Calculated properties

Compound  Space group  Method  E_form [eV atom⁻¹]
ordered Ta0.5Nb0.5Au  Cmm2  DFT (PBEsol)  -0.1